First-principles data

## gamma-Ca2SiO4(010) (space group Pnma), against: SiC
band alignment (HSE06, as a correction to r²SCAN) results
remark: about 0.4 eV more on a face of like energy
barrier for holes from cubic SiC by HSE06: -0.64 eV
limiting barrier from cubic SiC by HSE06: -0.64 eV